crystal  space group  system  method  remark  result
RuSi  P4/nmm, tetragonal  -  r2SCAN+SOC  -  electronic DOS in a window of about ±0.2 eV centered on the Fermi energy 0.467 states/eV per atom
SnPt₃S₈  C2/m, monoclinic  -  r2SCAN+D3(BJ)  -  mass density 6.706 g/cm^3; mean nearest-neighbor separation 2.404 angstrom; cell parameter a 22.37 angstrom; b 3.575 angstrom; lattice parameter c 6.183 angstrom; conventional unit cell angle β 105.9 deg
In₄NAs₃  R3m, rhombohedral  -  optB88-vdW  -  cell volume per atom 26.5 A^3/atom
TiSiC₂  P6₃mc, hexagonal  -  GLLB-SC  -  hole effective mass (harmonic mean over directions) 0.849 mₑ
MgCdVO4  Cm  -  MACE-MPA-0 (machine-learned potential)  doubtful: the cell and its end members may not have kept one structure  mixing energy relative to Mg₂VO₄ and Cd₂VO₄ in the C2/m structure 18.91 meV atom⁻¹
TiIrPtNi  Pmmm, orthorhombic  -  HSE  doubtful: the cells may be in different spin or electronic states, so their differences needn't come from the stated change  electronic DOS in a window of about ±0.2 eV centered on the Fermi energy 0.541 states/eV per atom; GH 135.5 GPa; Young's modulus (Voigt–Reuss–Hill average) 348.0 GPa
MoTeS₄  P2/m, monoclinic  (100) biaxial strain, ε∥ = +3%, ε⊥ = 0  r2SCAN+rVV10  -  electronic DOS in a window of about ±0.2 eV centered on the Fermi energy 0.186 states/eV per atom; spin polarization near the Fermi level 99.92 %; max. atomic spin moment ms 1.777 Bohr magnetons; energy difference ΔE with respect to the unstrained lattice 20.86 meV atom⁻¹; half-trace of the in-plane stress tensor (compression negative) 4.628 GPa
Ca₂Pd₂Ru₂SiGe₃  C2, monoclinic  -  GGA-PBEsol  -  compression modulus 117 GPa
TiSi2C3  P3m1  at 5 GPa  PBEsol+DMFT  -  largest persistent d-electron local moment in the paramagnet 0.022 Bohr magnetons; maximum instantaneous local moment of a d shell 1.467 Bohr magnetons
KTaP₂  I4̄2d, tetragonal  -  HSE  -  calculated lowest direct bandgap 1.290 eV
VPt  P4/mmm, tetragonal  -  HSE12s  without LO-TO splitting  maximum zone-center phonon frequency (no LO-TO splitting) 248 cm-1
RbTe  Pbam, orthorhombic  -  PET-OMAD-S (machine-learned potential)  -  GH 9.46 GPa; Young's modulus (Voigt–Reuss–Hill average) 23.44 GPa; polycrystalline Poisson's ratio ν (Hill average) 0.239; aggregate compressional wave velocity VP 2.425 km/s; transverse elastic wave velocity in the polycrystal 1.420 km/s; Debye characteristic temperature from elastic data 139.8 K